Computed values

crystal  functional  remark  ΔrS(298 K, 1 bar) [J/(mol K)]  zero-point energy difference (products minus reactants) [kJ mol⁻¹]
ligand redistribution ScHBr₂(g) + AlH₃(g) → ScH₂Br(g) + AlH₂Br(g)  ωB97X-D3(BJ)  -  13.0  -1.5
the gas-phase oxidative addition CuI + H2O → CuH(OH)I  ωB97X-D3(BJ)  a species has a lower, rearranged form; a species is a high-lying triplet, not what would really form  -99.4  -11.2
the gas-phase ligand exchange Co(CH2CHCH2)(CO)3 + SiH2I2 → CoI(CO)3 + SiH2ICH2CHCH2  ωB97X-D3(BJ)  -  56.4  -9.4
gas-phase silylation reaction MoCl₄ + Si₂Cl₆ → Mo(SiCl₃)Cl₃ + SiCl₄  ωB97X-D3(BJ)  -  -3.7  0.8